A Zn atom (neighbours O at 1.89, 1.92, 2.15 and 2.38 Å; nearest metal Zn at 3.03 Å; 1.73 Å from the defect) at an O vacancy (charge +2; the missing O was bonded to 1 In, 1 Ga and 1 Zn; nearest metals Zn at 1.7 Å, In at 2.1 Å, Ga at 2.9 Å, Zn at 3.2 Å and Zn at 3.5 Å) in amorphous InGaZnO4 (cooled at 270 K/ps) was studied in LAK ΔSCF on r2SCAN geometries (remark: not checked against measurements; a learned potential made the glass; includes a lasting rearrangement of the glass; without the cell's charged background, about 0.2 eV higher per unit of positive charge), where its Zn 2p BE shift vs. mean Zn BE of the defect-free film equals 0.80 eV.